r²SCAN+rVV10 with HSE06 band edges gives the CoGa (110)/BaSiF6 (11-20) interface (remark: this method failed a lab check: a barrier's change between two metals on one substrate) a Φ_Bn of 4.11 eV and a Φ_Bp of 6.20 eV.
r²SCAN+rVV10 with HSE06 band edges predicts that P-421c Pd4Se(001) on I-43d Sc4C3(100) (remark: this method failed a lab check: a barrier's change between two metals on one substrate) has a Φ_Bn of 0.96 eV and a Φ_Bp of 0.01 eV.
r²SCAN with HSE06 band edges gives LaS on BAs(001) (remark: this method failed its lab check) a Φ_Bn of 1.50 eV and a Φ_Bp of 0.26 eV.
r²SCAN+rVV10 with HSE06 band edges gives the tetragonal YSi2 (001)/InGaSb2 (001) [zincblende (100)] interface (remark: this method failed a lab check: a barrier's change between two metals on one substrate) a Φ_Bn of 0.07 eV and a Φ_Bp of 0.05 eV.
r²SCAN+rVV10 with HSE06 band edges predicts that the Au (111)/MgTe2 (100) interface (remark: this method failed a lab check: a barrier's change between two metals on one substrate) has a Φ_Bn of 1.02 eV and a Φ_Bp of 0.72 eV.
r²SCAN with HSE06 band edges predicts that the InAs (110)/ZrNi interface (remark: this method failed its lab check) has a Φ_Bn of -0.41 eV and a Φ_Bp of 0.66 eV.
r²SCAN with hybrid band edges gives amorphous HfSiO4 on Si3Ge (remark: a learned potential made the glass; this method failed its lab check) a conduction band offset (CBO, HfSiO4 relative to Si3Ge) of 2.419 eV and a valence band offset (VBO, hole barrier) of 4.226 eV.
r²SCAN with HSE06 band edges predicts that the Si (111)/Sc5Si3 interface, with Ge segregation (remark: this method failed its lab check) has a Φ_Bn of 0.16 eV and a Φ_Bp of 0.96 eV.
r²SCAN with HSE06 band edges gives the InGaP2 (110)/ScGa interface (remark: this method failed its lab check) a Φ_Bn of 0.55 eV and a Φ_Bp of 1.18 eV.
r²SCAN+rVV10 with HSE06 band edges predicts that the YGe (010)/Mg4Nb2O9 (0001) interface (remark: this method failed a lab check: a barrier's change between two metals on one substrate) has a Φ_Bn of 0.40 eV and a Φ_Bp of 4.85 eV.
r²SCAN with HSE06 band edges gives the c-BN (001)/NbPt2 interface (remark: this method failed its lab check) a Φ_Bn of 3.41 eV and a Φ_Bp of 2.37 eV.
r²SCAN+rVV10 with HSE06 band edges gives the Ta3N5 (110)–Sn (100) interface a Φ_Bn of 0.26 eV.
r²SCAN with HSE06 band edges predicts that V3Sn on Si(111) (remark: this method failed its lab check) has a Φ_Bn of 0.24 eV and a Φ_Bp of 0.88 eV.
r²SCAN+rVV10 with HSE06 band edges predicts that ML α-In2Se3 (tetrahedral In down) supported on TiTe2 (remark: this method failed a lab check: a barrier's change between two contacts, against spectra) has a Φ_Bn of 0.97 eV and a Φ_Bp of 0.567 eV.
r²SCAN with HSE06 band edges predicts that the c-BN (001)/PtZn interface (remark: this method failed its lab check) has a Φ_Bn of 3.01 eV and a Φ_Bp of 2.77 eV.
r²SCAN+rVV10 with HSE06 band edges gives the ScAs (100)/BeSe (100) interface (remark: this method failed a lab check: a barrier's change between two metals on one substrate) a Φ_Bn of 2.39 eV and a Φ_Bp of 0.95 eV.